Q: What does r2SCAN give for tetragonal Pt9GaSn2 (P4/mmm, #123)?
A: The imaginary dielectric function ε_2 (interband only) at 0.5 eV is 14, the imaginary dielectric function ε_2 (interband only) at 0.75 eV is 16, the imaginary dielectric function ε_2 (interband only) at 1 eV is 22, the imaginary dielectric function ε_2 (interband only) at 1.25 eV is 31, the imaginary dielectric function ε_2 (interband only) at 1.5 eV is 32 and the imaginary dielectric function ε_2 (interband only) at 2 eV is 46.

Q: What does r2SCAN give for CaAgZnAl (F-43m)?
A: The imaginary dielectric function ε_2 (interband only) at 0.5 eV is 20, the imaginary dielectric function ε_2 (interband only) at 0.75 eV is 13, the imaginary dielectric function ε_2 (interband only) at 1 eV is 19, the imaginary dielectric function ε_2 (interband only) at 1.25 eV is 41, the imaginary dielectric function ε_2 (interband only) at 1.5 eV is 43 and the imaginary dielectric function ε_2 (interband only) at 2 eV is 16.

Task: estimate the r2SCAN result for tetragonal Nb2RuAu (P4/mmm, #123).
Answer: imaginary dielectric function ε_2 (interband only) at 3 eV 19 and imaginary dielectric function ε_2 (interband only) at 5 eV 12

Task: estimate the r2SCAN+rVV10 result for monoclinic RbPdTe (C2/m, #12).
Answer: imaginary dielectric function ε_2 (interband only) at 3 eV 3.3 and imaginary dielectric function ε_2 (interband only) at 5 eV 6.2

Task: estimate the r2SCAN result for tetragonal BaRh2In2 (I4/mmm, #139).
Answer: imaginary dielectric function ε_2 (interband only) at 3 eV 7.0 and imaginary dielectric function ε_2 (interband only) at 5 eV 3.6

Task: estimate the r2SCAN result for Zr5Ni4P4 (I4/m).
Answer: imaginary dielectric function ε_2 (interband only) at 3 eV 13 and imaginary dielectric function ε_2 (interband only) at 5 eV 10

Task: estimate the r2SCAN result for Pd5Ag2Sb (I4/mmm).
Answer: imaginary dielectric function ε_2 (interband only) at 3 eV 10 and imaginary dielectric function ε_2 (interband only) at 5 eV 5.7

Q: What does r2SCAN give for Ba2Sr3In4 (P-3m1)?
A: The imaginary dielectric function ε_2 (interband only) at 0.5 eV is 53, the imaginary dielectric function ε_2 (interband only) at 0.75 eV is 44, the imaginary dielectric function ε_2 (interband only) at 1 eV is 30, the imaginary dielectric function ε_2 (interband only) at 1.25 eV is 25, the imaginary dielectric function ε_2 (interband only) at 1.5 eV is 19 and the imaginary dielectric function ε_2 (interband only) at 2 eV is 11.